Computed values

## Al6Cu2CoIr (space group P3m1), neutral Co vacancy, supercell size: 40 atoms
r2SCAN results
mean outward shift of the defect site's first shell of neighbours: 0.039 Å
largest shift of a host atom: 0.187 Å

## Fe6CoPtNi4 (space group Cm), neutral Pt-on-Ni antisite (site 3 of 4), 36-atom cell
r2SCAN results
mean outward shift of the defect site's first shell of neighbours: 0.056 Å
largest shift of a host atom: 0.088 Å

## NiCoY2B2N2 (space group P-4m2), neutral Co-on-N antisite, supercell size: 32 atoms
r2SCAN results
mean outward shift of the defect site's first shell of neighbours: 0.887 Å
largest shift of a host atom: 0.887 Å

## In3PAs2 (space group P21), neutral As vacancy (site 2 of 2), supercell size: 24 atoms
r2SCAN results
mean outward shift of the defect site's first shell of neighbours: -0.161 Å
largest shift of a host atom: 0.611 Å

## Ag2HfCaSb4 (space group P4mm), neutral Sb vacancy (next to 2 Ca, 2 Hf and 6 Sb), supercell size: 32 atoms
PBEsol results
mean outward shift of the defect site's first shell of neighbours: -0.057 Å
largest shift of a host atom: 0.173 Å

## V2Ta4C3 (space group P3m1), neutral vanadium vacancy (site 1 of 2), supercell size: 36 atoms
r2SCAN results
mean outward shift of the defect site's first shell of neighbours: 0.073 Å
largest shift of a host atom: 0.101 Å

## PdRu3Sc4 (space group P4/mmm), neutral Ru vacancy (site 1 of 3), supercell size: 32 atoms
r2SCAN results
mean outward shift of the defect site's first shell of neighbours: -0.009 Å
largest shift of a host atom: 0.012 Å

## Cr2CoSSe3 (space group P1), neutral Se vacancy (site 2 of 3), supercell size: 28 atoms
PBEsol results
remark: doubtful
mean outward shift of the defect site's first shell of neighbours: 0.192 Å
largest shift of a host atom: 0.258 Å

## Zn3HgSeTe3 (space group Amm2), neutral Te vacancy (next to 1 Hg and 3 Zn), supercell size: 32 atoms
r2SCAN results
mean outward shift of the defect site's first shell of neighbours: -0.217 Å
largest shift of a host atom: 1.991 Å

## BaLaAgS3 (space group C2/m), neutral Ba-on-La antisite, 36-atom cell
r2SCAN results
mean outward shift of the defect site's first shell of neighbours: 0.204 Å
largest shift of a host atom: 0.556 Å

## HfZr5N3 (space group Cmmm), neutral Hf vacancy, 36-atom cell
r2SCAN results
mean outward shift of the defect site's first shell of neighbours: 0.059 Å
largest shift of a host atom: 0.111 Å

## Y6ScAlN8 (space group P2/m), neutral Y vacancy (site 3 of 4), 32-atom cell
r2SCAN results
mean outward shift of the defect site's first shell of neighbours: 0.172 Å
largest shift of a host atom: 0.505 Å

## AlGa2In4P7 (space group R3m), neutral P vacancy (site 3 of 7), supercell size: 42 atoms
r2SCAN results
mean outward shift of the defect site's first shell of neighbours: -0.234 Å
largest shift of a host atom: 0.383 Å

## Zn2AgPt3 (space group P4/mmm), neutral Zn vacancy, supercell size: 24 atoms
r2SCAN results
mean outward shift of the defect site's first shell of neighbours: -0.036 Å
largest shift of a host atom: 0.068 Å

## B5PAs2Sb2 (space group Imm2), neutral Sb vacancy (site 1 of 2), supercell size: 50 atoms
r2SCAN results
mean outward shift of the defect site's first shell of neighbours: -0.475 Å
largest shift of a host atom: 0.680 Å

## Sc2LuYO6 (space group R3), neutral Y vacancy, supercell size: 40 atoms
HSE06 results
mean outward shift of the defect site's first shell of neighbours: 0.236 Å
largest shift of a host atom: 0.255 Å